Simulation summary

formula & symmetry & case & functional & remark & result \\
\hline
Zr2PtGa3 & P63/mmc, no. 194 & Ga(Pt) (q = 0), 36-atom supercell, elemental reference states & HSE & doubtful: it includes the strain energy of another functional's geometry & defect formation energy 1.5 eV \\
YPt2In & P21/m, no. 11 & - & HSE & - & theoretical band gap 0.0 eV \\
A15 Cr3Rh & Pm-3n & - & vdW-DF3-opt1 & - & density of states within about 0.4 eV of the Fermi level 1.447 states/eV per atom \\
ordered Hf0.5Zr0.5SSe & P21/m, no. 11 & Se(Hf) (q = 0), 24-atom supercell, elemental reference states & r2SCAN+D3(BJ) & - & defect formation energy 6.0 eV \\
Sr2TiO3F2 (100) & P4/nmm, no. 129 & thickness t = 5.6 Å & r2SCAN+D3(BJ) & - & electron affinity 2.3 eV \\
CdSn4Te5 & I4/mmm, no. 139 & - & r²SCAN & - & lattice constant a 4.472 Å; lattice constant c 31.43 Å; density 6.474 g/cm³; mean distance to the nearest neighbour 3.104 Å; shortest distance between two atoms 3.047 Å \\
Mo5Pt4 & I4/mmm & (110) surface, 5.9 Å film & HSE & doubtful: it includes the strain energy of another functional's geometry & surface energy 2.2 J/m2 \\
W2MoSe2Te4 & P3m1, no. 156 & V(Te) (q = 0) (site 1 of 4), 36-atom simulation cell & r2SCAN+rVV10 & - & mean outward shift of the defect site's first shell of neighbours -0.092 Å; largest shift of a host atom 0.115 Å \\
KMgCuS2 & P-1 & P substituting for S, 1 in 12 & HSE & - & lattice constant a 7.115 Å; lattice constant b 5.498 Å; lattice constant c 6.447 Å; mean distance from the doped site to its nearest neighbour 2.197 Å; change in volume per atom -0.138 % \\
ScCuSnS3 & Cmc21, no. 36 & V(S) (q = 0) (next to 1 Cu, 2 Sc and 1 Sn), 36-atom supercell, elemental reference states & GAM & doubtful: it includes the strain energy of another functional's geometry & defect formation energy 2.1 eV \\
Y2ZnIn (110) & P4/mmm, no. 123 & thickness t = 12.7 Å & GGA-PBEsol & - & density of states within about 0.2 eV of the Fermi level 0.978 states/eV per atom \\
FePt4Pd4 (110) & I4/mmm, no. 139 & thickness t = 17.4 Å & HSE & - & work function 5.1 eV \\
Zr3NbC2N2 & R-3m, no. 166 & V(Zr) (q = 0) (next to 3 C and 3 N), 32-atom simulation cell & GGA-PBEsol & - & density of states within about 0.4 eV of the Fermi level 0.275 states/eV per atom \\
TaWMo14 & P4/mmm, no. 123 & V(Mo) (q = 0) (site 1 of 5), 32-atom simulation cell & r²SCAN & - & density of states within about 0.4 eV of the Fermi level 0.571 states/eV per atom \\
cadmium cyanamide (CdCN2) & R-3m, no. 166 & Mn(Cd), 1-in-13 replacement & GAM & - & net spin moment of the cell 5 μB; largest spin moment on one atom 4.522 μB \\
Ag6Zn6Sn & C2/m & Cd substituting for Ag (site 3 of 3), 1 in 12 & r²SCAN & doubtful: the cells may differ in a second way, such as a distortion that only some of them made, so their differences needn't come from the stated change & substitution energy -0.1 eV \\
Mg6PtGa2 & P-62m & Cu substituting for Pt, 16.7% Cu & GGA-PBEsol & - & density of states within about 0.4 eV of the Fermi level 0.352 states/eV per atom \\
YIn6 & - & (100) film, film thickness ~10 Å & vdW-DF3-opt1 & doubtful & density of states within about 0.2 eV of the Fermi level 0.544 states/eV per atom \\
AuAlS2 (101) & P42/m, no. 84 & thickness t = 8.3 Å & HSE & - & theoretical band gap 3.7 eV \\
Zr5BN4 & I4/m, no. 87 & Ta(Zr) (next to 1 B and 5 N), 1-in-15 replacement & GAM & - & density of states within about 0.4 eV of the Fermi level 0.298 states/eV per atom \\
NiCuIn4 (101) & P4/mmm, no. 123 & thickness t = 14.3 Å & HSE & doubtful & density of states within about 0.2 eV of the Fermi level 0.402 states/eV per atom \\
La2Ni2GeAs & P-6m2, no. 187 & In(Ge), 1-in-4 replacement & AM05 & doubtful: it includes the strain energy of another functional's geometry & substitution energy 1.6 eV \\
LaZrN2 & R-3m, no. 166 & Mo(Zr), 1-in-7 replacement & r2SCAN+SOC & - & substitution energy 3.7 eV \\
TiNb5W2Co4 & I4/mmm & - & optB88-vdW & doubtful: the result may owe much to the strain of another method's geometry & spin polarisation near the Fermi level 9.92 %; largest spin moment on one atom 0.999 μB \\
TiCu7Au2 & C2/m, no. 12 & - & SG4 & doubtful: it includes the strain energy of another functional's geometry & energy of mixing from TiAu9 and TiCu9 in the C2/m structure -22.50 meV/atom \\
L12 TaCo3 & - & Zr(Co), 1-in-24 replacement & SevenNet-0 (machine-learned potential) & - & substitution energy 0.7 eV \\
La7Bi2SbN2 & I4/mmm, no. 139 & - & optB88-vdW & - & density of states within about 0.4 eV of the Fermi level 0.816 states/eV per atom \\
IrNi2 & I4/mmm, no. 139 & Pt(Ir), x_Pt = 5.88% & OFR2 & - & density of states within about 0.4 eV of the Fermi level 1.658 states/eV per atom \\
Te2Se & P63mc, no. 186 & sheet, 4-layer slab & r2SCAN+D4 & - & theoretical band gap 0.0 eV \\
SrCa3Cu4 & P3m1 & Sc substituting for Ca (site 3 of 3), 1 in 12 & GGA-PBEsol & - & substitution energy 0.4 eV \\
YMnNiGe2 (100) & I-4m2, no. 119 & thickness t = 6.0 Å & r²SCAN & doubtful & spin polarisation near the Fermi level -9.00 % \\
Mg3Zn3S5Se & Cm, no. 8 & Zn(Mg) (q = 0) (next to 4 S), 36-atom simulation cell & r²SCAN & - & theoretical widest gap near the Fermi level 3.038 eV; theoretical gap between filled and empty levels 3.038 eV \\